θ-Cr₇Al₄₅ by r2SCAN -> average volume per atom 15.3 Å^3/atom
HfTiGe2O8 (space group I-4m2) by r2SCAN -> average volume per atom 11.1 Å^3/atom